At the DFT-r2SCAN level, the (010) surface of CoAu5In4 in Cm (4.4 Å film) shows a surface energy of 0.83 J/m2.